DFT results

At the r2SCAN level, LaAuSi [P6₃/mmc] shows a permittivity at 633 nm (ε1) of 2.6 and a permittivity at 633 nm (ε2) of 11.

At the r2SCAN level, Cd₃InCr₈S₁₆ [R3m] shows a volume of 19.6 Å³/atom.

At the r2SCAN level, 6H-perovskite LiBa₃Os₂O₉ shows a wavelength (dip in reflectance) of 480 nm and a reflectance (dip in reflectance) of 15 %.

According to r2SCAN, SrPtAl₆ [P4/mmm] has a bulk modulus of 83 GPa.

According to r2SCAN+U+rVV10, RbLiFeBr₄ [I-4] has an other spins edge below the valence band top of 0.28 eV and an other spins edge above the conduction band bottom of 1.09 eV.

According to r2SCAN+rVV10, AcBr₂F [R3m] has a hole mass (in the ab plane) of 2.4 m_e and a hole mass (along c) of 0.54 m_e.

At the r2SCAN level, YGa [Pm-3m] shows an interband ε2 (0.5 eV) of 1.3, an interband ε2 (0.75 eV) of 7.4, an interband ε2 (1 eV) of 24, an interband ε2 (1.25 eV) of 44, an interband ε2 (1.5 eV) of 38 and an interband ε2 (2 eV) of 30.

According to r2SCAN+rVV10 shifted to the HSE06 gap, C₁₂N₂Br₂F₈ [P2₁/c] has a computed onset above band gap of 0.09 eV, an onset of direct absorption at 10 per μm of 3.08 eV, a direct absorption at 589 nm of 0.00 per μm and an efficiency of an ideal solar cell 0.5 μm thick by direct absorption of 5.0 %.

At the HSE06 level, Tl₃Ba₂UTe₆ [C2/m] shows a computed least direct gap of 0.96 eV.

At the r2SCAN+rVV10 level, C₁₀H₁₀CdCl₂N₂S₂ [C2/c] shows a field gradient Vzz (N) of 2.84 ×10²¹ V/m², a field gradient's asymmetry (N) of 0.87, a quadrupole coupling size (N) of 1.41 MHz, a highest NQR line (N) of 1.36 MHz, a field gradient Vzz (Cd) of -2.38 ×10²¹ V/m² and a field gradient's asymmetry (Cd) of 0.03.

At the r2SCAN + spin-orbit coupling level, La₂BiO₅ [C2] shows a valence spin splitting of 66 meV, a conduction spin splitting of 0.00 meV and a conduction spin splitting coefficient α of 0.07 eV Å.

At the r2SCAN level, the 119Sn Mössbauer spectrum of Ti6MnSn2 [P-62m] shows an isomer shift against CaSnO3 or SnO2 (Sn) of 1.73 mm/s, a quadrupole splitting (Sn) of -1.58 mm/s, a field gradient Vzz (Sn) of 19.1 ×10²¹ V/m² and a field gradient's asymmetry (Sn) of 0.02.

According to HSE06, CoPd2S2 [Ibam] has a computed band gap of 0.00 eV.

At the r2SCAN level, Ca₂WN₃ [P-1] shows an elastic constant (C44) of 49.7 GPa, an elastic constant (C55) of 24.9 GPa, an elastic constant (C66) of 50.5 GPa, an elastic constant (C14) of 3.4 GPa, an elastic constant (C15) of -3.2 GPa and an elastic constant (C16) of -7.6 GPa.

At the r2SCAN level, SrRhAsO₆ [P312] shows a distance to the next valence band of its spin of 0.38 eV.

At the r2SCAN+rVV10 level, C₁₆H₁₁NO₃ [P-1] shows an energy above hull of 216 meV/atom, a cohesive energy of 5.40 eV/atom and a density of 1.52 g/cm³.